According to mBEEF, rutile IrO2 (+1% [110] uniaxial strain) has a density of states within about 0.2 eV of the Fermi level of 0.486 states/eV per atom, an energy relative to the unstrained cell of 1.371 meV/atom and a uniaxial stress, positive in tension of 4.462 GPa.
According to DFT (PBEsol), AlC2 (P6/mmm) (on the lattice of AlB2) (remark: without LO-TO splitting) has a top optical phonon of 360 cm⁻¹.
At the HSE06 hybrid DFT level, KGaTe2 (I-42d) shows a theoretical smallest direct gap of 2.183 eV.
At the PET-OMAD-S (machine-learned potential) level, SrSn5 (P6/mmm) shows a lowest optical phonon at the zone centre (negative if imaginary) of 35.81 cm⁻¹.
At the DFT (PBEsol) level, ordered SnS0.5Se0.5Te (C2) shows a transverse speed of sound in a polycrystal of 1.489 km/s and an elastic Debye temperature of 158.5 K.
According to DFT-LDA, ordered Cs0.25Rb0.25K0.5I (P2/m) has an energy of formation of -1.8 eV per atom.
According to HSE06 hybrid DFT, MgAgGaTe3 (Cm) (remark: doubtful) has a hole mass (harmonic mean over directions) of 0.590 m_e.
At the SevenNet-0 (machine-learned potential) level, CsRbSnBrCl3I2 (C2) (remark: doubtful: the cell and its end members may not have kept one structure) shows an energy of mixing from Cs2SnBrCl3I2 and Rb2SnBrCl3I2 in the Fmm2 structure of -3.047 meV/atom.